{"formula": "ZrSiO4", "sg": "I41/amd", "case": "P on Si's site next to a vacancy of Si, charge 0, spin 1/2, about Cs symmetry, nucleus: Si with 4 O at 1.62 to 1.64 Å, 4.32 Å from the atom with the most spin, mean of 2 alike", "xc": "hybrid DFT (HSE06)", "remark": "the isotropic part lacks core polarization", "principal ²⁹Si hyperfine value (smallest in size) [MHz]": 0.32, "principal ²⁹Si hyperfine value (middle in size) [MHz]": 0.69, "principal ²⁹Si hyperfine value (largest in size) [MHz]": 0.73}